Calculated properties

We ran r²SCAN+rVV10 on RuO4 adsorbed on methylated amorphous SiO2 (a model of SiOCH), with 2.8 Si-CH3 and 1.4 OH per nm² (1.45 nm² cell) (remark: a lower, reacted state exists; one patch of a glass that a learned potential made; the slab may have a lower form) and found that its change in the cell's dipole moment on adsorption (positive if its positive end points outward) is -0.09 e Å, its ΔZPE for adsorption is 0.02 eV and its harmonic ΔS of adsorption at 250 °C and 1 bar is -142 J/(mol K).

We ran r²SCAN on r²SCAN+rVV10 geometries on an N atom (bonded to 2 C and Si) of intact adsorbed SiH(NMe2)3 on pristine Rh(111) (adsorption density 1.01 nm⁻²) (remark: partly dissociated, with a bond stretched by over 18%; at best metastable, as a reacted form is lower) and found that its Bader charge on N in the ground state is -1.53 e, its atoms-in-molecules (AIM) charge on N with the core vacancy present and its charge counted is -1.32 e and its extra electrons in the adsorbate's Bader volumes with the core hole relative to the ground state (overestimate of charge transfer) is 0.75.

When Al(CH3)3Br on the (110) surface of molybdenum is calculated with rev-vdW-DF2 (remark: an adsorbate has partly split; a pose with a barely broken bond is lower; some starts fell apart, so it may be short-lived), the q_Bader(ads) is -0.60 e, the adsorption-induced work function change at a coverage of one adsorbate per 1.12 nm² is -0.34 eV and the largest harmonic frequency of the adsorbed species is 3010 1/cm.

When the reaction Mo(NH3)Br2* → MoBr2* + NH3* on Mo/N-terminated β-Mo2N(001) is calculated with optB88-vdW//rev-vdW-DF2 (remark: the same calculation in rev-vdW-DF2 missed its lab check), the activation energy (Ea) relative to the adsorbed reactant state is 0.93 eV.

When P migration by the interstitial mechanism in CuAl2 in I4/mcm (in the slowest direction, within the (001) plane) is calculated with r²SCAN + harmonic transition-state theory (remark: not checked against measurements; most of the impurity would be trapped at vacancies, so a measured diffusivity would be lower), the log₁₀ D (D in m²/s) at 100 °C is -26.3, the log₁₀ D (D in m²/s) at 400 °C is -17.2, the log₁₀ D (D in m²/s) at 800 °C is -12.9, the Arrhenius activation energy Ea of diffusion at 400 °C is 1.51 eV and the log10 D0 (D0 in m²/s, T = 400 °C) is -5.8.

We ran ωB97M-V//ωB97X-D3(BJ) on the gas-phase dissociation ZnEt2(NHMe2) → ZnEt2 + HNMe2 (remark: not checked against measurements) and found that its bond dissociation energy D_0 is 0.45 eV.

We ran r²SCAN-D4//ωB97X-D3(BJ) on the reactant complex of the gas-phase oxidative addition CoCp(CO) + H2O → CoHCp(OH)(CO) (triplet) (remark: not checked against measurements) and found that its enthalpy relative to the separated reactants at 298 K is -31.0 kJ/mol.

We ran binary-encounter-Bethe (BEB) theory on Hartree-Fock orbitals with an ωB97M-V threshold on gaseous Co(C2H4)2 (name: bis(ethylene)cobalt) (remark: not checked against measurements; its ionization threshold is unsure; Hartree-Fock's electronic state may differ from DFT's; spin-contaminated) and found that its peak value of the total electron ionisation cross-section Q_ion is 14.2 Å² and its electron energy at the peak of the ionisation cross section is 74 eV.

We ran binary-encounter-Bethe (BEB) theory on Hartree-Fock orbitals with an ωB97M-V threshold on gaseous BBr3(OMe2) (name: tribromo(dimethyl ether)boron) (remark: not checked against measurements) and found that its total ionization cross section at an incident electron energy of 70 eV is 20.5 Å², its total ionization cross section at an incident electron energy of 100 eV is 19.5 Å², its total ionization cross section at an incident electron energy of 200 eV is 15.1 Å², its total ionization cross section at an incident electron energy of 500 eV is 8.65 Å² and its total ionization cross section at an incident electron energy of 1000 eV is 5.19 Å².

We ran PBEsol on polar orthorhombic (Pca21) ZrO2 with Ba on 3.12% of the cation sites and compensating vacancies on 1.56% of the O sites (clamped to the polar phase's (001) plane at +3% biaxial strain, in its own lowest orientation, one quasi-random Zr31BaO63 cell) (remark: not checked against measurements) and found that its film energy relative to the polar orthorhombic phase (Pca2_1) film is -23.5 meV per formula unit.

When an O atom (bonded to 2 In and 1 Ga; 2.95 Å from the defect) at an O vacancy holding two H (charge +2; as one H on metal and a hydroxyl; the missing O was bonded to 4 In; nearest metals In at 2.0 Å, In at 2.3 Å, In at 2.4 Å, In at 2.7 Å and In at 3.6 Å) in a-In–Ga–Zn–O with cation ratio In:Ga:Zn = 2:1:1 is calculated with HSE06 on r²SCAN geometries (remark: such values missed their lab check; a learned potential made the glass), the C_Q (e²qQ/h) of ¹⁷O is 6.11 MHz.

When C on N's site next to C on Si's site in beta-Si3N4 in P63/m (charge 0, spin 1/2, on the N site with 3 Si at a mean 1.73 Å, about Cs symmetry, nucleus: Si with 3 N at 1.73 to 1.75 Å and 1 C at 1.86 Å, 1.86 Å from the atom with the most spin) is calculated with DD-PBE0 on HSE06 geometries (remark: the isotropic part lacks core polarization), the isotropic ²⁹Si hyperfine parameter A_iso is 43.2 MHz and the ²⁹Si anisotropic hyperfine parameter b (with A∥ = a + 2b) is -1.51 MHz.

We ran r²SCAN+rVV10 on the etch step (*Si)3SiBr + HF(g) → (*Si)3SiF + HBr(g) (HF replacing Br) on bromine-terminated silicon (111) with one Si-Br bond per top-layer atom (A_cell = 1.15 nm²) (remark: its k-points omit Γ, so the gap may be too wide) and found that its E_LUMO − E_vac of the slab (after the step, any gaseous product desorbed) is -4.49 eV.

When the Zn_i defect in tetragonal TiBaO3 (μi = μi(pure element) for every species) is calculated with rev-vdW-DF2 with HSE06 band edges (remark: the perfect host is probably unstable at 0 K; a lower state may be missing; not checked against measurements), the formation energy for EF in the middle of the band gap is 1.76 eV and the favored charge state for the Fermi level at the gap center is 2 e.

When gaseous SnCl2(OEt)⁻ (singlet, anion of: dichloro(ethoxo)tin) is calculated with ωB97X-D3(BJ), the net atomic charge of tin in the Hirshfeld scheme is 0.21 e, the Hirshfeld atomic charge of each Cl is -0.40 e and the stockholder (Hirshfeld) charge on the EtO ligand is -0.42 e.

We ran CCSD(T) with measured sublimation enthalpies on the reaction Ir(cod)Cp(g) + 1/2 chd(g) → Ir(s) + cod(g) + 1/2 C6H6(g) + CpH(g) (chd: 1,3-cyclohexadiene, cod: 1,5-cyclooctadiene) and found that its enthalpy of reaction at 298 K is 0.29 eV.